Crystal, Symmetry, System, Method, Remark, Lowest optical phonon frequency at Γ (imaginary shown as negative) [cm-1]
Hf2Ti2SnS10, C2/m, -, PET-MAD-S 1.6+D3(BJ) (machine-learned potential), -, 47.54
tetragonal HfAg2MgSe4, "I-4, no. 82", -, PBEsol, -, 19.77
trigonal SnGa2Pt2, "P-3m1, no. 164", -, HSE06, -, 52.38
PbSbNO2, P4/mmm, -, PBEsol, -, -147.0
β-V2Mn2O7, -, -0.8% biaxial strain in the (001) plane, PBEsol, doubtful: it relaxed to a cell whose proportions differ from the given one's by over 8%, 91.84
tetragonal GaAuCl4, "I-4, no. 82", -, WC, -, -30.87
Sr2Mn4PbSi3, Amm2, -, PET-OMat-S (machine-learned potential), -, 73.48
trigonal PbZn2S3, "P-3m1, no. 164", -, MACE-MPA-0 (machine-learned potential), -, -93.12